{"formula": "bond cleavage in gaseous SnH3(NCO)⁻ yielding SnH2(NCO)⁻ and a neutral H atom", "xc": "ωB97M-V//ωB97X-D3(BJ)", "remark": "not checked against measurements", "ΔE_diss(0 K) [eV]": 1.00}
{"formula": "gas-phase dissociation SiEtCl2⁺ → SiCl2⁺ + C2H5", "xc": "ωB97M-V//ωB97X-D3(BJ)", "remark": "not checked against measurements", "ΔE_diss(0 K) [eV]": 4.35}
{"formula": "the gas-phase dissociation ZnEt(NHMe)⁻ → Zn(NHMe)⁻ + C2H5", "xc": "ωB97M-V//ωB97X-D3(BJ)", "remark": "not checked against measurements; the ion is at best metastable", "ΔE_diss(0 K) [eV]": 1.32}
{"formula": "the gas-phase dissociation AsH(iPr)⁻ → As(iPr) + H⁻", "xc": "ωB97M-V//ωB97X-D3(BJ)", "remark": "not checked against measurements", "ΔE_diss(0 K) [eV]": 3.19}
{"formula": "the gas-phase dissociation ZnHPh⁻ → ZnPh + H⁻", "xc": "ωB97M-V//ωB97X-D3(BJ)", "remark": "not checked against measurements; the ion is at best metastable", "ΔE_diss(0 K) [eV]": 2.41}
{"formula": "gas-phase dissociation AlBr3(py)⁺ → AlBr2(py) + Br⁺", "case": "py: pyridine", "xc": "ωB97M-V//ωB97X-D3(BJ)", "remark": "not checked against measurements", "ΔE_diss(0 K) [eV]": 7.29}
{"formula": "gas-phase dissociation ZrCl3(NMe2)⁻ → ZrCl3⁻ + NMe2", "xc": "ωB97M-V//ωB97X-D3(BJ)", "remark": "not checked against measurements; a ground state's spin is unsure", "ΔE_diss(0 K) [eV]": 3.49}
{"formula": "gas-phase dissociation 4-ClC6H4NH2⁺ → C6H4Cl (SMILES Clc1cc[c]cc1) + NH2⁺", "case": "parent molecule: 4-chloroaniline", "xc": "ωB97M-V//ωB97X-D3(BJ)", "remark": "not checked against measurements", "ΔE_diss(0 K) [eV]": 8.04}
{"formula": "gas-phase dissociation InMe2Ph⁺ → InMePh⁺ + CH3", "xc": "ωB97M-V//ωB97X-D3(BJ)", "remark": "not checked against measurements", "ΔE_diss(0 K) [eV]": 0.48}
{"formula": "gas-phase dissociation SbEtCl2⁻ → SbCl2 + C2H5⁻", "xc": "ωB97M-V//ωB97X-D3(BJ)", "remark": "not checked against measurements", "ΔE_diss(0 K) [eV]": 4.24}
{"formula": "RuCl4⁺ + O dissociation channel of the isolated, rearranged RuOCl4⁺ ion", "xc": "ωB97M-V//ωB97X-D3(BJ)", "remark": "not checked against measurements; unsure, as CCSD(T) disagrees", "ΔE_diss(0 K) [eV]": 2.64}
{"formula": "gas-phase dissociation GeCl3(StBu)⁺ → GeCl3⁺ + StBu", "xc": "ωB97M-V//ωB97X-D3(BJ)", "remark": "not checked against measurements", "ΔE_diss(0 K) [eV]": 2.45}
{"formula": "gas-phase dissociation c-C4H3F5⁻ (much stretched) → C4H3F4 (SMILES F[C]1CC(F)C1(F)F) + F⁻", "case": "parent molecule: 1,1,2,2,3-pentafluorocyclobutane", "xc": "ωB97M-V//ωB97X-D3(BJ)", "remark": "not checked against measurements; the ion is at best metastable", "ΔE_diss(0 K) [eV]": 1.36}
{"formula": "the gas-phase dissociation GaMe2(NEtMe)⁺ → GaMe2⁺ + NEtMe", "xc": "ωB97M-V//ωB97X-D3(BJ)", "remark": "not checked against measurements", "ΔE_diss(0 K) [eV]": 1.92}
{"formula": "the gas-phase dissociation ZrCp2Me⁺ → ZrCpMe + Cp⁺", "xc": "ωB97M-V//ωB97X-D3(BJ)", "remark": "not checked against measurements", "ΔE_diss(0 K) [eV]": 7.38}
{"formula": "the gas-phase dissociation HfMe⁻ → Hf + CH3⁻", "xc": "ωB97M-V//ωB97X-D3(BJ)", "remark": "not checked against measurements; an atom's spin-orbit lowering may be too small; more diffuse functions might bind the anion more; the ion is at best metastable", "ΔE_diss(0 K) [eV]": 2.90}
{"formula": "gas-phase dissociation ZrCl3(OtBu)⁺ → ZrCl3⁺ + OtBu", "xc": "ωB97M-V//ωB97X-D3(BJ)", "remark": "not checked against measurements", "ΔE_diss(0 K) [eV]": 3.09}
{"formula": "gas-phase dissociation WOCl4(NCMe)⁻ (in loosely held pieces) → WCl4(NCMe) + O⁻", "case": "NCMe: acetonitrile", "xc": "ωB97M-V//ωB97X-D3(BJ)", "remark": "not checked against measurements", "ΔE_diss(0 K) [eV]": 7.64}
{"formula": "gas-phase dissociation Ru(C2Me2)(CO)4⁺ → Ru(C2Me2)(CO)3 + CO⁺", "case": "C2Me2: 2-butyne", "xc": "ωB97M-V//ωB97X-D3(BJ)", "remark": "not checked against measurements", "ΔE_diss(0 K) [eV]": 8.09}
{"formula": "gas-phase dissociation Zn(OMe)2⁻ → Zn(OMe)⁻ + OCH3", "xc": "ωB97M-V//ωB97X-D3(BJ)", "remark": "not checked against measurements", "ΔE_diss(0 K) [eV]": 2.20}
{"formula": "gas-phase dissociation GeH2(iBu)⁻ → GeH(iBu) + H⁻", "xc": "ωB97M-V//ωB97X-D3(BJ)", "remark": "not checked against measurements", "ΔE_diss(0 K) [eV]": 3.06}
{"formula": "gas-phase dissociation MoCp2Br2⁺ → MoCp2Br + Br⁺", "xc": "ωB97M-V//ωB97X-D3(BJ)", "remark": "not checked against measurements", "ΔE_diss(0 K) [eV]": 7.27}
{"formula": "gas-phase dissociation iPr-amd⁻ → (CH3)2CHNC(CH3)N + iPr⁻", "case": "parent molecule: the neutral radical of the N,N'-diisopropylacetamidinato ligand", "xc": "ωB97M-V//ωB97X-D3(BJ)", "remark": "not checked against measurements", "ΔE_diss(0 K) [eV]": 5.33}
{"formula": "gas-phase dissociation ZrF4(SMe2)⁺ (in loosely held pieces) → ZrF4 + Me2S⁺", "xc": "ωB97M-V//ωB97X-D3(BJ)", "remark": "not checked against measurements", "ΔE_diss(0 K) [eV]": 0.29}